Calculated properties

SrPd₂Ag₁₀ (Fmmm); r2SCAN; electrons per atom (filled shells, Pd 4d): 9.5; band centre from the Fermi level (filled shells, Pd 4d): -2.37 eV; electrons per atom (filled shells, Ag 4d): 9.9; band centre from the Fermi level (filled shells, Ag 4d): -4.71 eV
Sm(HCO₂)₃ (R3m); r2SCAN; bulk over shear modulus: 2.48; longitudinal sound speed: 6.05 km/s; transverse sound speed: 3.10 km/s; mean sound speed: 3.47 km/s; Debye temperature: 482 K; minimum lattice thermal conductivity: 1.5 W/(m K)
Zr₂AlC (R3̄m); r2SCAN; resistivity times mean free path along worst axis: 55.2 ×10⁻¹⁶ Ω m²
CsTbSiS4 (P212121); r²SCAN+rVV10; electrons per atom (filled shells, Cs 5p): 6.0; band centre from the valence band top (filled shells, Cs 5p): -7.33 eV; electrons per atom (filled shells, Tb 5d): 1.7; electrons per atom (filled shells, Si 3p): 2.2; electrons per atom (filled shells, S 3p): 4.8; band centre from the valence band top (filled shells, S 3p): -1.78 eV
CaHfZn (P4/nmm); r2SCAN; volume: 24.0 Å³ per atom
HfZr2Fe9 (R-3m); r2SCAN; mean Bader charge (Hf): 1.57 e; mean Bader charge (Zr): 1.37 e; mean Bader charge (Fe): -0.48 e
K₃AgU₂S₆ (C2/m); r²SCAN+rVV10; band centre from the Fermi level (filled shells, U 5f): -1.19 eV; electrons per atom (filled shells, S 3p): 4.7; band centre from the Fermi level (filled shells, S 3p): -3.24 eV
TiFeRhGe (F-43m); r2SCAN; reflectance (450 nm): 54 %; reflectance (550 nm): 45 %; reflectance (633 nm): 48 %; reflectance (650 nm): 49 %
K₂La₆OsI₁₂ (P2₁/c); r²SCAN+rVV10; mean Bader basin volume (K): 25.2 Å³; mean Bader basin volume (La): 24.6 Å³; mean Bader basin volume (Os): 38.6 Å³; mean Bader basin volume (I): 53.3 Å³
SrCaNi₈Sn₄ (I422); r2SCAN; volume: 16.6 Å³ per atom
ScTi5Ru6 (Immm); r2SCAN; elastic constant (C11): 350 GPa; elastic constant (C12): 113 GPa; elastic constant (C13): 182 GPa; elastic constant (C22): 418 GPa; elastic constant (C23): 112 GPa; elastic constant (C33): 352 GPa
RbMgPuCl6 (P-31c); r²SCAN+U; site moments (Pu): 4.72 μB
C₁₄H₁₂N₂O₅ (P1̄); r²SCAN+rVV10; hole mass (at 6° from a): 7.1 m_e; hole mass (at 16° from the normal to the ac plane): 13 m_e
RbTl₂Cu₂F₇ (I4/mmm); r²SCAN+U; net magnetic moment: 0.00 μB per atom
Sr₂CoTaO₆ (Fm3̄m); r²SCAN+U; distance to the next valence band: 0.00 eV
Cu2MnZrS4 (I-42m); r2SCAN; hole mass (in the ab plane): 2.4 m_e; hole mass (along c): 3.2 m_e